Calculated properties

| crystal | space group | method | result |
|---|---|---|---|
| orthorhombic Al2Zn9Sr3 | No. 71 | DFT-r2SCAN | unscreened Drude ħω_p 4.08 eV; minimum principal-axis bare plasma energy ħω_p,min 3.35 eV; energy of the lowest-lying plasmon 11.53 eV; quasi-static Q_LSPR (−ε_1/ε_2) at 633 nm 0.53; solar absorptance at zero transmittance 31 %; visible light transmittance of a 10 nm film 21 % |
| orthorhombic Ga8Au2Ni3 | No. 65 | DFT-r2SCAN | unscreened Drude ħω_p 5.65 eV; minimum principal-axis bare plasma energy ħω_p,min 5.21 eV; energy of the lowest-lying plasmon 14.96 eV; quasi-static Q_LSPR (−ε_1/ε_2) at 633 nm 0.40; solar absorptance at zero transmittance 33 %; visible light transmittance of a 10 nm film 22 % |
| rhombohedral Hf3O | No. 167 | DFT-r2SCAN | unscreened Drude ħω_p 2.22 eV; minimum principal-axis bare plasma energy ħω_p,min 1.85 eV; solar absorptance at zero transmittance 47 %; visible light transmittance of a 10 nm film 28 %; average imaginary part of the interband relative permittivity (800–2500 nm) 30 |
| monoclinic Rh3SiB | No. 11 | DFT-r2SCAN | unscreened Drude ħω_p 2.83 eV; minimum principal-axis bare plasma energy ħω_p,min 2.59 eV; energy of the lowest-lying plasmon 21.76 eV; solar absorptance at zero transmittance 45 %; visible light transmittance of a 10 nm film 28 %; width of the energy range where the principal components of Re ε differ in sign 0.00 eV |
| tetragonal AuTaZr | No. 129 | DFT-r2SCAN | unscreened Drude ħω_p 4.36 eV; minimum principal-axis bare plasma energy ħω_p,min 3.33 eV; energy of the lowest-lying plasmon 15.38 eV; solar absorptance at zero transmittance 46 %; visible light transmittance of a 10 nm film 22 %; width of the energy range where the principal components of Re ε differ in sign 0.00 eV |
| Ta3Cr8Al | P3m1 | DFT-r2SCAN | unscreened Drude ħω_p 2.87 eV; minimum principal-axis bare plasma energy ħω_p,min 2.45 eV; energy of the lowest-lying plasmon 21.30 eV; solar absorptance at zero transmittance 38 %; visible light transmittance of a 10 nm film 11 %; width of the energy range where the principal components of Re ε differ in sign 0.00 eV |
| rhombohedral Sr3P | No. 166 | r2SCAN+rVV10 | unscreened Drude ħω_p 1.83 eV; minimum principal-axis bare plasma energy ħω_p,min 1.22 eV; energy of the lowest-lying plasmon 9.32 eV; solar absorptance at zero transmittance 62 %; visible light transmittance of a 10 nm film 64 %; width of the energy range where the principal components of Re ε differ in sign 0.00 eV |
| orthorhombic Zn9Ni2Sc3 | No. 71 | DFT-r2SCAN | unscreened Drude ħω_p 4.14 eV; minimum principal-axis bare plasma energy ħω_p,min 3.90 eV; energy of the lowest-lying plasmon 13.34 eV; quasi-static Q_LSPR (−ε_1/ε_2) at 633 nm 0.51; solar absorptance at zero transmittance 35 %; visible light transmittance of a 10 nm film 31 % |
| tetragonal NiY2Sb4 | No. 115 | r2SCAN+rVV10 | unscreened Drude ħω_p 4.00 eV; minimum principal-axis bare plasma energy ħω_p,min 1.63 eV; energy of the lowest-lying plasmon 15.37 eV; quasi-static Q_LSPR (−ε_1/ε_2) at 633 nm 0.41; solar absorptance at zero transmittance 41 %; visible light transmittance of a 10 nm film 45 % |
| orthorhombic Zn5PtPd6 | No. 71 | DFT-r2SCAN | unscreened Drude ħω_p 5.30 eV; minimum principal-axis bare plasma energy ħω_p,min 4.59 eV; quasi-static Q_LSPR (−ε_1/ε_2) at 633 nm 0.36; solar absorptance at zero transmittance 36 %; visible light transmittance of a 10 nm film 26 %; width of the energy range where the principal components of Re ε differ in sign 0.00 eV |
| orthorhombic PtRuHf2 | No. 63 | DFT-r2SCAN | unscreened Drude ħω_p 3.29 eV; minimum principal-axis bare plasma energy ħω_p,min 1.75 eV; energy of the lowest-lying plasmon 13.93 eV; solar absorptance at zero transmittance 46 %; visible light transmittance of a 10 nm film 22 %; width of the energy range where the principal components of Re ε differ in sign 0.00 eV |
| hexagonal AlFe3Ti2 | No. 194 | DFT-r2SCAN | unscreened Drude ħω_p 3.06 eV; minimum principal-axis bare plasma energy ħω_p,min 2.59 eV; energy of the lowest-lying plasmon 18.13 eV; quasi-static Q_LSPR (−ε_1/ε_2) at 633 nm 0.06; solar absorptance at zero transmittance 39 %; visible light transmittance of a 10 nm film 19 % |